Computed values

Formula; Symmetry; System; lab value; Functional; Remark; Result
hafnium vanadium nitride (HfVN2); P4/mmm, tetragonal; -; -; PET-OMat-S (machine-learned potential); "not the ground state; without LO-TO splitting"; top zone-centre optical mode 535 1/cm
Ag5PS4Cl2; Amm2; +2.25% shear strain between [001] and [100]; -; PBEsol; -; "mean nearest-neighbour distance 2.318 Å; shortest bond length from P to its first coordination sphere 2.075 Å; longest P–neighbour distance in the first coordination sphere 2.080 Å"
vanadium silicide (VSi); Fm-3m, cubic; -; -; LDA; -; ΔEf -0.03 eV/atom
GeAs2S2Te2; I-4m2, tetragonal; -; -; PBEsol; -; "ρ 5.683 g/cm³; mean nearest-neighbour distance 2.652 Å; a 5.561 Å; lattice parameter c 10.24 Å; avg. NN distance at the As site (6 neighbors) 2.759 Å"
lithium silver lead nitride (LiAgPbN2); P-4m2, tetragonal; -; -; PBEsol; -; "C44 28.82 GPa; Poisson's ratio (Hill) 0.320; longitudinal sound speed in the polycrystalline material 4.087 km s⁻¹; polycrystalline shear wave velocity 2.105 km s⁻¹; θD from elastic constants 285.9 K"
PbSi3C4; P3m1, trigonal; -; -; PBE; -; atomic volume 12.4 Å^3/atom
ZrMoN2; P3m1; +2.25% shear strain between [0001] and [1-100]; -; LDA; -; N(E) within ~0.4 eV of EF 0.425 states/eV per atom
titanium niobium tantalum carbide (Ti2NbTa2C5); R3m, rhombohedral; -; -; LDA; -; atomic volume 10.4 Å^3/atom
titanium molybdenum germanide (TiMoGe4); P2/c, monoclinic; -; -; r2SCAN; -; atomic volume 15.5 Å^3/atom
Sc2YN3; P-3m1; -; -; SevenNet-0 (machine-learned potential); -; ΔEf -1.85 eV/atom
BaSrInTaO6; F-43m, cubic; -; -; PBE; -; "ρ 7.087 g/cm³; mean nearest-neighbour distance 2.205 Å; a 8.330 Å; avg. NN distance at the In site (6 neighbors) 2.167 Å"
zinc tantalum oxide (ZnTa2O6); P42/mnm, tetragonal; -2.4% uniaxial strain along [110]; -; PBE; -; "a 4.739 Å; lattice parameter c 9.358 Å; ρ 8.271 g/cm³; mean nearest-neighbour distance 2.001 Å; shortest bond length from O to its first coordination sphere 1.974 Å; longest O–neighbour distance in the first coordination sphere 2.184 Å"
B1 LiCl; -; -; density = 2.068 g/cm³ (rock salt, 295 K, X-ray density), a = 5.14 Å (rock-salt, 323 K, salt in PDMS foam, dry N2, partly dehydrated, in situ XRD); PBE; -; "ρ 2.061 g/cm³; mean nearest-neighbour distance 2.575 Å; a 5.150 Å; avg. NN distance at the Li site (6 neighbors) 2.575 Å"
cadmium zinc sulfide (CdZn3S4); P3m1, trigonal; -; -; PET-OMAD-S (machine-learned potential); -; ΔEf -0.76 eV/atom
scandium indium gallium nitride (Sc2InGa3N6); Pm, monoclinic; -0.75% biaxial strain in the (010) plane; -; PBEsol; -; "a 5.325 Å; lattice parameter b 3.127 Å; lattice parameter c 7.534 Å; ρ 6.591 g/cm³; mean nearest-neighbour distance 2.126 Å; shortest bond length from Sc to its first coordination sphere 2.179 Å"
GeBiSbTe4; -; 2D sheet; -; MS2; -; ionisation energy 5.17 eV